Computed values

Task: estimate the optB86b-vdW+SOC result for nickel palladium oxide (NiPd<sub>2</sub>O<sub>4</sub>) (Cmmm) (remark: doubtful: it includes the strain energy of another functional's geometry).
Answer: energy of mixing from Ni3O4 and Pd3O4 in the Cmmm structure -30.74 meV/atom